First-principles data

Crystal  Space group  Functional  Nb quadrupolar coupling constant CQ (absolute value) [MHz]  Highest nuclear quadrupole resonance frequency of niobium [MHz]
Ta2NbW5  I4/mmm  r²SCAN  11.2  1.86